At the r2SCAN+rVV10 level, monoclinic Tl3TbBi2S6 (thallium terbium bismuth sulfide) (space group C2/m) (remark: 4f levels left out) shows a theoretical band-gap energy (incl. SOC) of 0.85 eV and a theoretical Eg^dir (with SOC) of 1.26 eV.
At the DFT-HSE06 level, monoclinic Na3Tm2BiS6 (sodium thulium bismuth sulfide) (space group C2/m) (remark: 4f levels left out) shows a theoretical band-gap energy (incl. SOC) of 3.12 eV and a theoretical Eg^dir (with SOC) of 3.13 eV.
According to DFT-HSE06, K2PmBiSe4 (space group P2/m) (remark: 4f levels left out) has a theoretical band-gap energy (incl. SOC) of 2.01 eV and a theoretical Eg^dir (with SOC) of 2.04 eV.
According to DFT-r2SCAN, monoclinic Hf7P4 (hafnium phosphide) (space group C2/m) has a theoretical band-gap energy (incl. SOC) of 0.00 eV.
At the DFT-HSE06 level, rhombohedral KTl2TmCl6 (potassium thallium thulium chloride) (space group R-3) (remark: 4f levels left out) shows a theoretical band-gap energy (incl. SOC) of 4.81 eV and a theoretical Eg^dir (with SOC) of 4.81 eV.
According to DFT-r2SCAN, trigonal Cs2IrF6 (cesium iridium fluoride) (space group P-3m1) has a theoretical band-gap energy (incl. SOC) of 0.83 eV.
At the DFT-r2SCAN level, rhombohedral Li2PaNpO6 (lithium protactinium neptunium oxide) (space group R-3) shows a theoretical band-gap energy (incl. SOC) of 0.77 eV.
According to DFT-HSE06, a random alloy of CdSnAs0.2P1.8 (space group I-42d) has a theoretical band-gap energy (incl. SOC) of 1.09 eV.
According to DFT-r2SCAN, Li2Pb3PuS6 (space group C2/m) has a theoretical band-gap energy (incl. SOC) of 0.55 eV.
At the r2SCAN+rVV10 level, rhombohedral K3Sm3NpS8 (potassium samarium neptunium sulfide) (space group R-3m) (remark: 4f levels left out) shows a theoretical band-gap energy (incl. SOC) of 1.31 eV.
At the r2SCAN+rVV10 level, Ba6Au2Ga (space group Fmmm) shows a theoretical band-gap energy (incl. SOC) of 0.00 eV.
At the r2SCAN+rVV10 level, rhombohedral RbTl2ErBr6 (rubidium thallium erbium bromide) (space group R3) (remark: 4f levels left out) shows a theoretical band-gap energy (incl. SOC) of 3.84 eV and a theoretical Eg^dir (with SOC) of 3.91 eV.
According to DFT-HSE06, monoclinic Cs2PrBiS4 (cesium praseodymium bismuth sulfide) (space group P2/m) (remark: 4f levels left out) has a theoretical band-gap energy (incl. SOC) of 2.12 eV and a theoretical Eg^dir (with SOC) of 2.39 eV.
At the DFT-r2SCAN level, monoclinic Ca2PtIrO6 (calcium platinum iridium oxide) (space group C2/m) shows a theoretical band-gap energy (incl. SOC) of 0.35 eV.
At the DFT-HSE06 level, tetragonal HoBi(AsO4)2 (space group I-4m2) (remark: 4f levels left out) shows a theoretical band-gap energy (incl. SOC) of 4.17 eV and a theoretical Eg^dir (with SOC) of 4.24 eV.
According to DFT-r2SCAN, monoclinic Na2ErBiS4 (sodium erbium bismuth sulfide) (space group P2/m) (remark: 4f levels left out) has a theoretical band-gap energy (incl. SOC) of 1.93 eV and a theoretical Eg^dir (with SOC) of 2.03 eV.
According to DFT-HSE06, tetragonal NdBi(PO4)2 (space group I-4m2) (remark: 4f levels left out) has a theoretical band-gap energy (incl. SOC) of 4.88 eV and a theoretical Eg^dir (with SOC) of 4.91 eV.
According to DFT-r2SCAN, PbDyCuSe3 (space group Pnma) (remark: 4f levels left out) has a theoretical band-gap energy (incl. SOC) of 1.10 eV and a theoretical Eg^dir (with SOC) of 1.34 eV.
At the DFT-r2SCAN level, Ba3SrIr2O9 (space group C2/c) shows a theoretical band-gap energy (incl. SOC) of 0.20 eV.
At the DFT-HSE06 level, rhombohedral Li2TlTmCl6 (lithium thallium thulium chloride) (space group R-3) (remark: 4f levels left out) shows a theoretical band-gap energy (incl. SOC) of 5.14 eV and a theoretical Eg^dir (with SOC) of 5.43 eV.
At the DFT-HSE06 level, monoclinic Na3Er2BiTe6 (sodium erbium bismuth telluride) (space group C2/m) (remark: 4f levels left out) shows a theoretical band-gap energy (incl. SOC) of 1.83 eV and a theoretical Eg^dir (with SOC) of 1.84 eV.
At the GW (G₀W₀@r2SCAN) level, triclinic PtSi3P2 (space group P1) shows a theoretical band-gap energy (incl. SOC) of 0.97 eV.
At the GW (G₀W₀@r2SCAN) level, 2H-AgInO2 (space group P6_3/mmc) shows a theoretical band-gap energy (incl. SOC) of 2.00 eV. As measured, AgInO2 (R-3m) has a band gap of 2.0 eV.
At the r2SCAN+rVV10 level, monoclinic PuP2O6F2 (space group C2/m) shows a theoretical band-gap energy (incl. SOC) of 1.10 eV.
At the DFT-HSE06 level, monoclinic Na3TbBi2S6 (sodium terbium bismuth sulfide) (space group C2/m) (remark: 4f levels left out) shows a theoretical band-gap energy (incl. SOC) of 2.15 eV and a theoretical Eg^dir (with SOC) of 2.34 eV.
At the r2SCAN+rVV10 level, monoclinic SmBi3S6 (samarium bismuth sulfide) (space group P2_1/m) (remark: 4f levels left out) shows a theoretical band-gap energy (incl. SOC) of 0.92 eV and a theoretical Eg^dir (with SOC) of 1.08 eV.
At the DFT-HSE06 level, Na2SmBiSe4 (space group P2/m) (remark: 4f levels left out) shows a theoretical band-gap energy (incl. SOC) of 1.78 eV and a theoretical Eg^dir (with SOC) of 1.99 eV.
At the DFT-HSE06 level, trigonal TlPbPmBr6 (thallium lead promethium bromide) (space group P-31c) (remark: 4f levels left out) shows a theoretical band-gap energy (incl. SOC) of 3.62 eV and a theoretical Eg^dir (with SOC) of 3.62 eV.
According to DFT-HSE06, monoclinic Tl3SmBi2S6 (thallium samarium bismuth sulfide) (space group C2/m) (remark: 4f levels left out) has a theoretical band-gap energy (incl. SOC) of 1.20 eV and a theoretical Eg^dir (with SOC) of 1.60 eV.
At the DFT-HSE06 level, rhombohedral Na4Tb3BiS8 (sodium terbium bismuth sulfide) (space group R-3m) (remark: 4f levels left out) shows a theoretical band-gap energy (incl. SOC) of 2.93 eV.
At the DFT-r2SCAN level, orthorhombic CsUIrO6 (cesium uranium iridium oxide) (space group Imma) shows a theoretical band-gap energy (incl. SOC) of 0.08 eV.
At the r2SCAN+rVV10 level, CsZnNpS3 (space group Cmcm) shows a theoretical band-gap energy (incl. SOC) of 0.62 eV.